Calculated properties

[DFT-r2SCAN] Pd2BiSb [P-6m2, hexagonal]: dNN(Pd–Pd) = 2.78 Å, nearest-neighbour Pd–Sb distance = 2.79 Å, nearest-neighbour Pd–Bi distance = 2.83 Å
[r2SCAN+rVV10] Sr2OSe [P4/nmm]: nearest-neighbour Sr–O distance = 2.33 Å, nearest-neighbour Sr–Se distance = 3.18 Å